Simulation summary

When Cd1 Se8 W2 Zn1 (space group P2, #3) is calculated with DFT-LDA (remark: doubtful: it includes the strain energy of another functional's geometry), the enthalpy of mixing ΔH_mix from the Pnc2 end members ZnWSe₄ and CdWSe₄ is 3.341 meV/atom.